HSE06 gives the neutral point defect V(Hf) (next to 5 Hf, 5 Pd and 5 Si) in PdHfSi (space group P2_1/m) (36-atom cell, from the pure elements) (remark: doubtful: it includes the strain energy of another functional's geometry) a formation energy E_f of 3.9 eV.